First-principles data

| formula | symmetry | system | method | result |
|---|---|---|---|---|
| α-ZnP2O6 | C2/c, no. 15 | - | DFT-HSE06 | calculated bandgap energy 7.1 eV |
| Sr4Cd3Si5(10-12) surface | P63/mmc, no. 194 | - | DFT-r2SCAN | work function Φ 2.6 eV |
| Ca3Bi2O7 | Cmc21, no. 36 | - | DFT-r2SCAN | ρ 6.10 g cm⁻³; energy relative to competing phases 64 meV per atom; atomisation energy per atom 4.72 eV/atom; density of states at the Fermi level 0.21 per eV per atom |
| InAlS2 | P3m1 | gap: HSE06, wavelength: 589, thickness: 500 | r2SCAN with spin-orbit coupling, by independent particles and with the shift to HSE06's gap | polarization anisotropy of the absorption onset with spin-orbit coupling 0.46 eV; solar cell efficiency limit η_max at 500 nm absorber thickness including spin-orbit interaction 22.0 %; ε∞ (IPA+SOC) 6.87 |